alpha-dialuminum trisulfide; DFT (r2SCAN); energy spacing of the two uppermost valence bands 0.06 eV
LaSc3Te6 in P21/m; r²SCAN+rVV10; energy spacing of the two uppermost valence bands 0.33 eV
PrPm2N3 in P-3m1; DFT (r2SCAN); energy spacing of the two uppermost valence bands 0.00 eV
Na4Pd3O8 in R-3m; DFT (r2SCAN); energy spacing of the two uppermost valence bands 0.18 eV
Cs6OS2 in P2_1/c; r²SCAN+rVV10; energy spacing of the two uppermost valence bands 0.00 eV
SiO2 in Cmc21; DFT (r2SCAN); energy spacing of the two uppermost valence bands 0.00 eV
MgTiO3 in I4/mcm; DFT (r2SCAN); energy spacing of the two uppermost valence bands 0.00 eV
Cs4AgIBr2 in P2/m; r²SCAN+rVV10; energy spacing of the two uppermost valence bands 2.04 eV
Sr3ScAs3 in Cmce; r²SCAN+rVV10; energy spacing of the two uppermost valence bands 0.07 eV
K2LiAlBi2 in Ibam; r²SCAN+rVV10; energy spacing of the two uppermost valence bands 0.00 eV
NaAg3S2 in Fd-3m; DFT (r2SCAN); energy spacing of the two uppermost valence bands 0.00 eV
C16H26B2N2O8 in P1; r²SCAN+rVV10; energy spacing of the two uppermost valence bands 0.04 eV